With r2SCAN+rVV10, we obtain for Ga$_{2}$Te$_{3}$ (Cc) a one-dimensional r.m.s. amplitude of vibration of gallium atoms at 298 K of 0.117 Å and a one-dimensional r.m.s. amplitude of vibration of tellurium atoms at 298 K of 0.117 Å.

Calculations on cubic TiW (111) [bcc (111)] on tetragonal NbPd$_{3}$ (101) with r2SCAN+rVV10 (remark: the work of separation and contact potential missed their lab checks) yield a contact potential of 0.38 eV.

With r2SCAN, we obtain for Y$_{2}$La$_{2}$Ge$_{2}$N (I4/mmm) a formation energy from the elements of -1.23 eV atom⁻¹.

Calculations on SrCuIrO5 (C2/c) with r2SCAN+U yield a main component V$_{zz}$ of the EFG tensor at Ir of 12.3 ×10²¹ V/m², a η$_{Q}$(Ir) of 0.37, a modulus of the iridium nuclear quadrupole coupling e²Qq/h of 243 MHz and a highest-frequency Ir NQR line of 124 MHz.

With r2SCAN with HSE06 band edges, we obtain for Mg$_{\mathrm{Ga}}$ in Ga$_{2}$Pr$_{4}$O$_{9}$ (P2$_{1}$/c) (site 4e at 0.15 0.19 0.62, in the growth that favours it most) a midgap formation energy of 0.58 eV.

Calculations on Al on Hf's site in HfSnSi2O7 (C2) (in the growth that favours it most) with r2SCAN with HSE06 band edges yield an E$_{f}$(q = +1, E$_{F}$ = E$_{VBM}$) of -0.01 eV and an E$_{f}$(q = -1, E$_{F}$ = E$_{VBM}$) of 2.25 eV.

Calculations on LaCa (P-3m1) with r2SCAN yield a modulus of the lanthanum nuclear quadrupole coupling e²Qq/h of 2.35 MHz and a highest-frequency La NQR line of 0.505 MHz.

Calculations on AuLi$_{5}$O$_{4}$ (C2/m) with r2SCAN yield a main component V$_{zz}$ of the EFG tensor at Au of 22.8 ×10²¹ V/m², a η$_{Q}$(Au) of 0.09, a modulus of the gold nuclear quadrupole coupling e²Qq/h of 301 MHz and a highest-frequency Au NQR line of 151 MHz.

Calculations on In$_{2}$VTi$_{3}$N$_{2}$ (P3m1) with r2SCAN + SOC yield an orbital magnetic moment of vanadium with spins along [0.50 1 −0.56] of -0.014 μ_B and an orbital magnetic moment of vanadium with spins along [0.50 1 0.06] of -0.016 μ_B.

With r2SCAN, we obtain for RhPS (Pca2$_{1}$) a conduction-band polaron mass of 0.58 m_0.

With r2SCAN with HSE06 band edges, we obtain for V on Y's site in YVO4 (I41/amd) (in the growth that favours it most) an E$_{f}$(q = +2, E$_{F}$ = E$_{VBM}$) of -2.24 eV, an E$_{f}$(q = +1, E$_{F}$ = E$_{VBM}$) of -0.68 eV, an E$_{f}$(q = 0, E$_{F}$ = E$_{VBM}$) of 1.49 eV and an E$_{f}$(q = -1, E$_{F}$ = E$_{VBM}$) of 5.29 eV.

With r2SCAN, we obtain for PtSrAsO$_{6}$ (P312) a spin stiffness D of 147 meV Å² and an exchange stiffness constant of 0.49 pJ/m.